Formula	Symmetry	Case	Theory	Remark	Result	lab value
Fe	Fm-3m, #225	under uniaxial strain of +1% in the [111] direction	PBEsol+SOC	-	density of states within about 0.2 eV of the Fermi level 1.654 states/eV per atom; largest orbital moment on one atom, in size 0.010 μB	-
In4AlPSb4	R3m	-	PBEsol	-	density of states within about 0.2 eV of the Fermi level 0.048 states/eV per atom	-
Ti4Si3Ge	P2/m, #10	under uniaxial strain of +4.5% in the [100] direction	r2SCAN	-	density of states within about 0.2 eV of the Fermi level 0.572 states/eV per atom; uniaxial stress, positive in tension 4.286 GPa	-
GaPd2Mg	Fm-3m, #225	-	LAK	-	density of states within about 0.2 eV of the Fermi level 0.386 states/eV per atom; mean Fermi velocity 9.018 10⁵ m/s	-
Sc2MnNi	P4/mmm	-	r2SCAN	-	density of states within about 0.2 eV of the Fermi level 0.914 states/eV per atom; mean Fermi velocity 3.510 10⁵ m/s; spin polarisation near the Fermi level -27.77 %; largest spin moment on one atom 3.816 μB	-
γ-MnS	P63mc	-	PBEsol+SOC	not the ground state	density of states within about 0.2 eV of the Fermi level 0.474 states/eV per atom; largest spin moment on one atom 4.282 μB; largest orbital moment on one atom, in size 0.004 μB	ordered moment = 5 μB (wurtzite, for Mn)
InCoHf2	P4/mmm, #123	-	r²SCAN+SOC	-	density of states within about 0.2 eV of the Fermi level 0.659 states/eV per atom; largest spin moment on one atom 1.474 μB; largest orbital moment on one atom, in size 0.072 μB	-
Sc6N	P-31m	-	WC	-	density of states within about 0.2 eV of the Fermi level 1.704 states/eV per atom	-